{"formula": "hexagonal MoP(10-11)/tetragonal Nb21S8(100) interface", "xc": "r2SCAN+rVV10", "W_sep [J/m^2]": 3.84, "minimum interfacial distance [Å]": 2.43, "contact potential difference (CPD) [eV]": 0.30}
{"formula": "Pm-3m LaAlO3(100) on Pnma Na2S5(011)", "xc": "r2SCAN+rVV10", "W_sep [J/m^2]": 0.90, "minimum interfacial distance [Å]": 2.44, "interface dipole Δ [eV]": -0.53}
{"formula": "hexagonal PtSb(10-10)/rhombohedral LiCoO2(10-14) interface", "xc": "r2SCAN+rVV10", "remark": "this method failed a lab check: work of separation", "W_sep [J/m^2]": 0.72}
{"formula": "Im-3m Ta(110) on P-4m2 Ga2AsP(100) [zincblende (110)]", "xc": "r2SCAN+rVV10", "remark": "this method failed a lab check: work of separation", "W_sep [J/m^2]": 2.96}
{"formula": "CuAu(101) coating on Bi2O3(010)", "xc": "r2SCAN+rVV10", "remark": "this method failed a lab check: a work of adhesion's change between two substrates", "W_sep [J/m^2]": 0.68, "W_ad (capped at 2γ_metal) [J/m^2]": 0.68, "θ_c [degrees]": 121}
{"formula": "tetragonal TiAl(001)/cubic Ti2C(100) interface", "xc": "r2SCAN+rVV10", "W_sep [J/m^2]": 3.54, "minimum interfacial distance [Å]": 2.13, "contact potential difference (CPD) [eV]": 0.78}
{"formula": "tetragonal Ni2B(101)/cubic ScN(100) interface", "xc": "r2SCAN+rVV10", "remark": "this method failed a lab check: work of separation", "W_sep [J/m^2]": 2.62}
{"formula": "W(110) coating on Mo-terminated Mo3Si(110)", "xc": "r2SCAN+rVV10", "W_sep [J/m^2]": 5.17, "W_ad (capped at 2γ_metal) [J/m^2]": 5.17, "θ_c [degrees]": 71, "film–substrate separation [Å]": 1.92}